{"compound": "CaHfO2S", "space_group": "No. 123", "system": "at 6 GPa", "method": "SevenNet-l3i5 (machine-learned potential)", "lowest optical phonon frequency at Γ (imaginary shown as negative) [1/cm]": -224.4}
{"compound": "Fe5Co4Mn", "space_group": "P4/mmm", "method": "MACE-MPA-0 (machine-learned potential)", "remark": "without LO-TO splitting", "maximum zone-center phonon frequency (no LO-TO splitting) [1/cm]": 253}
{"compound": "PbCd3Se4", "space_group": "R3m", "method": "SevenNet-0 (machine-learned potential)", "modulus of rigidity (Hill average) [GPa]": 8.80, "Young's modulus (Voigt–Reuss–Hill average) [GPa]": 24.52, "C11 [GPa]": 52.22, "C12 [GPa]": 31.61, "C13 [GPa]": 28.99, "C33 [GPa]": 62.93}
{"compound": "In3GaN4", "space_group": "No. 215", "method": "PBEsol", "modulus of rigidity (Hill average) [GPa]": 61.46, "Young's modulus (Voigt–Reuss–Hill average) [GPa]": 161.6, "C11 [GPa]": 191.2, "C12 [GPa]": 122.2, "C44 [GPa]": 90.43, "Poisson's ratio (Hill)": 0.315}